hydroxylated monoclinic HfO2(-111), with 2.3 terminal OH and 2.3 bridging OH per nm², surface Hf atom (bonded to 7 O; 1.8 Å below the adsorbate-free surface's top heavy atom) beside reacted tBuCOOH (split into C5H9O2 (on Hf) and H (on O)), coverage 0.76 per nm² by r2SCAN on r2SCAN+rVV10 geometries (remark: other products may be lower) => ground-state q_Bader(Hf) 2.67 e, Bader charge of Hf with the core hole (hole charge included) 2.81 e